Calculated properties

* Rb₂InSbTe₄ (P2/m, no. 10), keeping the Rb₂YSbTe₄ lattice: DSH theoretical smallest direct gap 1.617 eV
* Be2CuAlTe4 (I-42m), at 4.5 GPa: HISS average volume per atom 23.2 Å3/atom
* Pd4Au (C2/m): vdW-DF3-opt1 theoretical band gap 0.00 eV
* Sc₃SiC (Pm3̄m, no. 221): mBEEF average volume per atom 17.3 Å3/atom
* MgCdCu (P4/nmm, no. 129): DFT-PBEsol average volume per atom 17.1 Å3/atom
* KMgTeI (P3m1, no. 156): DFT-PBEsol me* 0.21 m0
* CuAuAg4 (C2/m): DFT-PBEsol bulk modulus 134 GPa
* BaCa₂Pb₃S₆ (C2/m, no. 12): DFT-PBEsol hole effective mass mh* harmonically averaged over directions 0.339 m0, shear modulus (VRH average) 30.54 GPa, Hill-averaged Young's modulus 77.55 GPa, highest Gamma-point phonon wavenumber of the calculated cell 251.4 cm^-1, enthalpy of mixing ΔH_mix from the R3̄m end members CaPbS₂ and BaPbS₂ 12.74 meV atom⁻¹, polycrystalline Poisson's ratio ν (Hill average) 0.269
* γ′-Ni₃Al (Pm3̄m, no. 221), biaxially strained by +2.4% in the (110) plane: EAM (force field) E(ε) − E(0) 14.36 meV atom⁻¹, ⟨σ∥⟩ (tension positive) 8.490 GPa
* B27 TiSi, biaxially strained by +0.8% in the (100) plane: SCAN average volume per atom 14.8 Å3/atom
* SrMgGa₄ (P6̄m2, no. 187): rMS-RPBEl average volume per atom 21.7 Å3/atom
* Cu2CdSiS2Se2 (Fmm2), at 1 GPa: DFT-r2SCAN min. optical phonon freq. at Γ (imag. as negative) 49.39 cm^-1
* SbS₂ (C2/m, no. 12), biaxially strained by -0.5% in the (001) plane: r²SCAN+D3(BJ) average volume per atom 23.0 Å3/atom
* Sc2InAlN4 (R3m): TASK me* 0.51 m0
* InSiS₃ (P3̄1m, no. 162), biaxially strained by -1% in the (0001) plane: DD-r²SCANH theoretical smallest direct gap 3.467 eV
* ordered Si₀.₄₃₇₅Ge₀.₅₆₂₅ (P3m1, no. 156), +0.8% uniaxial strain parallel to [0001]: DFT-PBEsol (remark: without LO-TO splitting) highest Γ-point phonon frequency 476 cm^-1
* β-V₂O₅, uniaxial ε_[100] = +2.4%, ε⊥ = 0: r²SCAN+D3(BJ) mean nearest-neighbour distance 1.690 angstrom, shortest O–neighbor distance in the first coordination shell 1.560 angstrom, longest O–neighbour distance in the first coordination sphere 1.874 angstrom
* ordered ZnSe₀.₁₂₅Te₀.₈₇₅ (P3m1, no. 156): DFT-HSE06 theoretical smallest direct gap 1.646 eV
* BaMnCoP₂ (I4̄m2, no. 119): PET-OMat-S (machine-learned potential) average volume per atom 18.4 Å3/atom
* YLuF2Cl4 (C2): DFT-PBEsol polycrystalline longitudinal sound velocity 4.539 km s⁻¹, shear sound speed (polycrystalline) 2.273 km s⁻¹, Debye temperature derived from elastic moduli 281.8 K
* Cs₂MoBr₅ (P4/mmm, no. 123): DFT-r2SCAN (remark: not the ground state; doubtful: two programs disagree under PBEsol) largest single-site spin moment (m_max) 2.382 μB
* TaW₂Mo (Immm, no. 71), external pressure of 16 GPa: DFT-HSE06 theoretical band gap 0.00 eV
* HfVTi2N4 (Cmmm): DFT-PBEsol (remark: without LO-TO splitting) highest Γ-point phonon frequency 626 cm^-1
* Ta4AlC2As (P-6m2): DFT-PBEsol min. optical phonon freq. at Γ (imag. as negative) 74.34 cm^-1, phonon-limited basal-plane resistivity at 300 K 13.83 uOhm cm, phonon-limited electrical resistivity ρc at 300 K 63.03 uOhm cm, electron-phonon coupling constant λ 0.365, electronic mean free path ℓ at 300 K 8.245 nm